Computed values

1. a-SiO₂/largely crystalline HfO₂ with an oxide layer holding 3.6×10¹⁴ Ra cations per cm²: r²SCAN with HSE06's opening (remark: a learned potential made the glass; this method failed its lab check) theoretical slab gap 4.683 eV
2. amorphous SiO2/largely crystalline HfO2 with an oxide layer of 50% Ga and 50% Ti: r²SCAN with HSE06's opening (remark: a learned potential made the glass) theoretical slab gap 4.465 eV